Calculated properties

We ran ωB97X-D3(BJ) on gaseous SiF4⁻ (doublet, anion of: silicon tetrafluoride) (remark: the ion is at best metastable) and found that its shortest Si–F bond length (central atom to ligand) is 1.641 Å, its longest center-to-ligand Si–F distance is 1.688 Å, its minimum bond angle θ(F–Si–F) is 95 degrees and its maximum F-Si-F angle is 165 degrees.

When an additional F atom in a-W<sub>2</sub>N (in one cell, at the highest saddle of the easiest endless path, with nearby atoms W 2.07, N 2.24, N 2.27, N 2.35, W 2.49 Å away) is calculated with r²SCAN (remark: a learned potential made the glass), the imaginary vibrational frequency of F in the fixed host (lowest of three modes) is 178 cm⁻¹, the vibrational wavenumber of F in the frozen host (intermediate of three modes) is 337 cm⁻¹ and the highest of the three normal-mode frequencies of fluorine in a rigid host is 476 cm⁻¹.

We ran r2SCAN+rVV10 on a free-standing (010) film of 6 cation layers cut from polar orthorhombic (Pca21) ZrO2 (polar axis c, with 1 × (O replaced by 2 F) on each face per 27 Å² cell) (remark: not checked against measurements) and found that its interlayer spacing between cation layers 1 and 2 (numbered from the surface, averaged over both faces) is 2.342 Å, its interlayer spacing between cation layers 2 and 3 (numbered from the surface, averaged over both faces) is 2.708 Å and its interlayer spacing between cation layers 3 and 4 (numbered from the surface, averaged over both faces) is 2.342 Å.

When the transition state of the gas-phase protolysis RhCp(CO)2 + CH3OH → Rh(CH3O)(CO)2 + CpH (singlet path) is calculated with ωB97X-D3(BJ), the imaginary frequency ν‡ (absolute value) is 706 cm⁻¹ and the Hirshfeld partial charge summed over the first reactant's atoms is 0.13 e.

When the reaction O-H* + GaMe3 → O-GaMe2* + CH4 (GaMe3 = trimethylgallium) on amorphous HfO2 with 6.7 OH per nm² (1.19 nm² cell) is calculated with rev-vdW-DF2//r2SCAN+rVV10 (remark: r2SCAN+rVV10 missed its lab check on barriers; one patch of a glass that a learned potential made), the activation barrier relative to the adsorbed state is 0.45 eV and the E<sub>TS</sub> relative to the separated reactants is -0.43 eV.

When the reaction O-[C3H9Si]* + Hf(MeCp)2Me(OMe) → O-Hf(MeCp)2(OMe)* + [C3H9Si]Me (Hf(MeCp)2Me(OMe) = methoxo(methyl)bis(methylcyclopentadienyl)hafnium) at a full inhibitor layer of (dimethylamino)trimethylsilane (bound by SiMe3(NMe2) + H* → SiC3H9* + C2H7N; 2.8 per nm²) on a-SiO<sub>2</sub> slab with 4.1 surface OH per nm² (1.45 nm² cell, gas at 10 Pa) is calculated with transition-state theory on HSE06-D3(BJ)//r2SCAN+rVV10 (remark: not checked against measurements; from a constrained structure, not a true saddle; one patch of a glass that a learned potential made; the final products' energy is unknown; the slab has a lower form; with estimated vibrations), the log10(r<sub>net</sub> / s⁻¹) per site at 150 °C, competing reactions neglected is -42.2, the log10(r<sub>net</sub> / s⁻¹) per site at 250 °C, competing reactions neglected is -34.9 and the log10(r<sub>net</sub> / s⁻¹) per site at 350 °C, competing reactions neglected is -29.9.

We ran r2SCAN+rVV10 on a Hf atom (in Cl3Hf; bonded to 3 Cl, and to 3 O of the surface) of the adsorbed product of the step O-H* + HfCl4 → O-HfCl3* + HCl on (1-102) face of alpha-phase Al<sub>2</sub>O<sub>3</sub>, hydroxylated to 4.1 terminally bound and 4.1 bridge-bonded OH per nm² (coverage 0.82 per nm²) (remark: the product may have lower forms) and found that its distance from Hf to its nearest bonded Cl neighbour is 2.36 Å, its d<sub>max</sub>(Hf–Cl) is 2.53 Å, its shortest Hf–O_surf bond distance is 2.06 Å, its max. Hf-O bond length (adsorbate-substrate) is 2.16 Å and its height above the topmost non-hydrogen atom of the adsorbate-free surface is 0.6 Å.

When the gas-phase dissociative electron attachment e⁻ + SnH2Et2 → SnHEt2 + H⁻ is calculated with CCSD(T)//ωB97X-D3(BJ) (remark: not checked against measurements), the E<sub>th</sub> (thermochemical, 0 K) is 2.51 eV.